formula; symmetry; case; method; remark; result
orthorhombic Ag6La5Sr(100); Cmmm, No. 65; 8.0 Å thin film; r²SCAN; -; density of states within about 0.2 eV of the Fermi level 0.956 states/eV per atom
IrAg2Zn8; Immm; (001) surface, 11.3 Å film; HISS; doubtful; density of states within about 0.2 eV of the Fermi level 0.261 states/eV per atom
tetragonal Au2Ti; I4/mmm, No. 139; -; SOGGA; -; "density of states within about 0.2 eV of the Fermi level 0.622 states/eV per atom; mean Fermi velocity 2.151 10⁵ m/s; spin polarisation near the Fermi level 33.00 %; largest spin moment on one atom 0.251 μB"
tetragonal Ge2MnRhSr; I-4m2, No. 119; -; HSE06; -; "density of states within about 0.2 eV of the Fermi level 0.377 states/eV per atom; spin polarisation near the Fermi level 26.72 %; largest spin moment on one atom 3.859 μB"